DFT results

| formula | space group | system | method | remark | result | experiment |
|---|---|---|---|---|---|---|
| Al5AsSe4 | Immm | - | HSE06 | - | ΔE$_{f}$ -0.47 eV per atom | - |
| Ti$_{5}$Co$_{4}$Ag | P4/mmm | under uniaxial strain of +0.5% in the [110] direction | PBEsol | - | electronic DOS in a window of about ±0.2 eV centered on the Fermi energy 1.184 states/eV per atom; maximum spin magnetic moment on a single atom 0.599 μB; strain-induced change in total energy 0.113 meV atom⁻¹; axial stress under uniaxial loading (tensile positive) 0.654 GPa | - |
| KTlCl$_{2}$ | R-3m | - | r2SCAN | - | volume per atom 32.2 Å³ per atom | - |
| Ti$_{2}$AuAg | Pmm2 | - | EAM (force field) | without LO-TO splitting | highest phonon wavenumber at q = 0 (without LO–TO splitting) 233 cm-1 | - |
| Zr$_{6}$FeCd$_{5}$ | Immm | using the Zr$_{6}$FeZn$_{5}$ cell parameters | GAM | - | electronic DOS in a window of about ±0.4 eV centered on the Fermi energy 0.638 states/eV per atom | - |
| C$_{12}$H$_{9}$NOS$_{2}$ | P2$_{1}$/c | - | r2SCAN+D3(BJ) | doubtful: two programs disagree under rVV10 | b-axis length 7.191 Å | - |
| MgCdHg$_{2}$Se$_{4}$ | R3m | R3m-ordered, unlike-pair fraction 30% | r2SCAN | - | ΔE$_{f}$ -0.67 eV per atom | - |
| Sc$_{5}$PdIn$_{4}$ | P4/mmm | - | HSE06 | doubtful: the average over energy may be far from the value at the Fermi level itself, and can even change the other way | electronic DOS in a window of about ±0.2 eV centered on the Fermi energy 0.472 states/eV per atom | - |
| Cu$_{2}$ZnPbTe$_{4}$ | Aem2 | - | HSE06 | - | electronic DOS in a window of about ±0.4 eV centered on the Fermi energy 0.291 states/eV per atom | - |
| CuAsSe4 | I-4 | - | MS-B86bl | doubtful: it includes the strain energy of another functional's geometry | ΔE$_{f}$ 0.22 eV per atom | - |
| Hf$_{4}$TiAl$_{3}$ | Fmmm | +1.5% (001) biaxial strain | TM | - | electronic DOS in a window of about ±0.2 eV centered on the Fermi energy 1.030 states/eV per atom | - |
| Cs$_{2}$NiRhS$_{4}$ | P2/c | - | r2SCAN+rVV10 | - | net magnetization 0.12 μB/atom | - |
| K2Li2SrP2 | R-3m | -3% biaxial strain in the (0001) plane | r2SCAN | - | strain-induced change in total energy 7.581 meV atom⁻¹; mean in-plane stress (negative in compression) -1.432 GPa | - |
| Kr | Fm-3m | at 2 GPa | MS0 | - | conduction-band effective mass 0.43 m0 | Kr (solid, Fm-3m) at ambient pressure: electron mass = 0.5 m_e (from Wannier series of methyl iodide impurity, impurity absorption spectra) |
| LaClAt$_{2}$ | R3m | +1% (0001) biaxial strain | HSE06+D3 | - | calculated energy gap 2.82 eV | - |
| Se$_{2}$F | C2/m | - | SevenNet-l3i5+D3(BJ) (machine-learned potential) | - | bulk modulus B$_{0}$ 33 GPa | - |